Computed values

Q: What does mTASK give for Na5CuO2Te (P4/mmm) (+2.4% shear strain between [100] and [001])?
A: The computed minimum direct band gap is 3.470 eV.

Task: estimate the PET-OMat-S+D3(BJ) (machine-learned potential) result for Ag2SiSeTe2 (Cmc21) (+1.6% biaxial strain in the (100) plane).
Answer: E_strained − E_unstrained 1.862 meV atom⁻¹ and average in-plane normal stress (+ tensile, − compressive) 0.678 GPa

Q: What does r2SCAN meta-GGA give for Pd4Ni (R-3m) (spins alternating (0001) planes)?
A: The density is 11.24 g/cm³ and the average distance from each atom to its closest neighbor is 2.641 Å.

Q: What does PET-OMat-S (machine-learned potential) give for PdPtSi₂ (P4mm) (+0.5% strain applied along the [100] axis)?
A: The average volume per atom is 14.7 A^3/atom.

Q: What does TM give for CoPd5 (Cmmm)?
A: The average DOS within approximately ±0.2 eV of the Fermi level is 1.193 states/eV per atom, the spin polarization ratio near the Fermi energy is -49.54 % and the maximum spin magnetic moment on a single atom is 2.166 μ_B.

Q: What does mBEEF give for CuSiO₃ (Pmma) (remark: not the ground state; doubtful)?
A: The CBM effective mass is 2.71 m₀.

Task: estimate the rev-vdW-DF2 result for TiCr₅In₂ (P4̄m2).
Answer: average DOS within approximately ±0.2 eV of the Fermi level 0.861 states/eV per atom

Task: estimate the PET-OMat-S (machine-learned potential) result for TaCo4Cu (F-43m) (+1.5% biaxial strain in the (001) plane).
Answer: average volume per atom 12.2 A^3/atom